Computed values

Compound; Space group; Method; Result
Ba2YTaO6; I4/m; DFT (r2SCAN); "first-neighbor distance r(Ta–O) 2.00 angstrom; first-neighbor distance r(Y–O) 2.24 angstrom; first-neighbor distance r(Ba–O) 2.85 angstrom"
SrMoON2; Pmc21; r2SCAN+SOC; "valence-band spin-splitting energy 0.00 meV; SOC-induced conduction-band spin splitting 3 meV; conduction-band spin-splitting constant α 0.14 eV Å"
MgZr2Rh2; P4/mbm; DFT (r2SCAN); "modulus of elasticity in shear 39.0 GPa; Young's modulus 107 GPa; Poisson ratio 0.37; calculated density 7.32 g/cm³; bulk modulus (K) 135 GPa; A_U 0.29"
TiMn2Ga5; I4/mmm; DFT (r2SCAN); cell volume per atom 14.5 Å3/atom
CaMg3Ni; Cmmm; DFT (r2SCAN); "imaginary dielectric function ε_2 (interband only) at 3 eV 6.0; imaginary dielectric function ε_2 (interband only) at 5 eV 2.4"
FePt3Sb8; P2/m; DFT (r2SCAN); cell volume per atom 23.2 Å3/atom
La4FeGa3O12; P-1; r2SCAN+U shifted to the HSE06 gap; "threshold energy for direct absorption of 1 per micrometer 3.99 eV; computed absorption threshold measured from the band-gap energy 0.21 eV; threshold energy for direct absorption of 10 per micrometer 4.97 eV; linear absorption coefficient (direct transitions, 589 nm) 0.00 per μm; ideal PCE at 0.5 μm absorber thickness (direct transitions only) 0.1 %"
Sr2PdAgN; P4/mmm; DFT (r2SCAN); mean imaginary part of the interband dielectric function from 800 to 2500 nm 13